Formula; Symmetry; System; Functional; Remark; Result
double perovskite Cs₂KTbCl₆; -; (110) face, 2 Cl termination above Cs₂KTbCl₂, from the bulk band edges; r2SCAN+rVV10; 4f levels left out; IP 7.32 eV
BaAl4S7; Pmn21; Cl on S's site, site 2a at 0 0.86 0.52, in the growth that favours it most; r2SCAN with HSE06 band edges; further charges may be stable; "E_f(q = +1, EF = E_VBM) -1.88 eV; E_f(q = 0, EF = E_VBM) 1.70 eV; E_f(q = -1, EF = E_VBM) 5.25 eV"
Ca5Ge3O11; P-1; Ca on Ge's site, site 2i at 0.45 0.43 0.27; DD-RSH-CAM; -; "ε(1−/2−) − Ev 3.95 eV; Ec − ε(1−/2−) 3.20 eV"
CrTaSe₄; P2/m, #10; -; r2SCAN+rVV10; -; magnitude of ms(Cr) with SOC 2.78 μB